FeAlO3 (space group R3c)
functional: r2SCAN+U
calculated direct band gap: 2.79 eV

orthorhombic TaNbO$_5$ (space group Pmc2$_1$)
functional: HSE06
calculated direct band gap: 3.39 eV

monoclinic NaOsSiO$_5$ (space group C2/c)
functional: HSE06
calculated direct band gap: 2.43 eV

layered perovskite Cs$_3$Sb$_2$Br$_9$
functional: HSE06
calculated direct band gap: 2.59 eV
mass per unit volume: 4.03 g/cm^3
experiment: band gap 2.36 eV (trigonal)

monoclinic AgAlO$_2$ (space group P2/m)
functional: r2SCAN
calculated direct band gap: 1.72 eV

tetragonal LiCd$_2$InTe$_4$ (space group I$\bar{4}$)
functional: HSE06
calculated direct band gap: 1.79 eV
mass per unit volume: 5.22 g/cm^3
energy above the lowest-energy combination of other phases: 1 meV/atom

PbBiFeMoO6F (space group Cc)
functional: HSE06
calculated direct band gap: 1.96 eV

ZnCO3·5H2O (space group P-1)
functional: HSE06
calculated direct band gap: 6.19 eV